Calculations on the point defect Ga_Pb in CaPb4S5 (I4/m) (on 1 of 12 sublattice sites) with vdW-DF2 yield a ΔE_sub of 1.0 eV.
Calculations on the point defect In_Hg in Cu2HgGeSe2Te2 (C2) (on 1 of 4 sublattice sites) with r2SCAN meta-GGA yield a ΔE_sub of -0.2 eV.